Within r2SCAN + T-matrix and Boltzmann transport, the point defect Sc<sub>C</sub> in 4H-silicon carbide (space group P6<sub>3</sub>mc, #186) (4H crystal, +1 charged defects at 1E20 cm^-3, Sc relaxes away from the C h-site, interstitial-like with an adjacent vacancy, no scattering by free electrons or holes) (remark: this method missed its lab check on dopants that give free carriers; the defect's scattering is probably a little low) is found to have an average phonon-defect scattering rate at 2 THz due to force-constant changes only of 0.33 ns⁻¹, an average phonon-defect scattering rate at 3 THz due to force-constant changes only of 1.9 ns⁻¹, an average phonon-defect scattering rate at 4 THz due to force-constant changes only of 7.1 ns⁻¹, an average phonon-defect scattering rate at 6 THz due to force-constant changes only of 92 ns⁻¹, an average phonon-defect scattering rate at 8 THz due to force-constant changes only of 220 ns⁻¹ and an average phonon-defect scattering rate at 12 THz due to force-constant changes only of 210 ns⁻¹.